{"compound": "(010) Nb2WVO8 surface", "space_group": "Cmm2, no. 35", "system": "3.4 Å thick", "method": "DFT-PBEsol", "remark": "not the ground state", "work function Φ [eV]": 4.96}
{"compound": "(001) rock-salt lead(II) selenide surface", "system": "6.2 Å thick", "method": "DFT-r2SCAN", "valence band maximum below the vacuum level [eV]": 4.60}
{"compound": "(11-20) C2Si surface", "space_group": "P3m1, no. 156", "system": "4.4 Å thick", "method": "PW91", "work function Φ [eV]": 4.99}
{"compound": "PdNiSi2", "space_group": "P2_1/m, no. 11", "system": "neutral antisite Ni on the Si sublattice (6-fold site), supercell size: 32 atoms", "method": "DFT-PBE", "electronic density of states near the Fermi level (within about 0.4 eV) [states/eV per atom]": 0.391}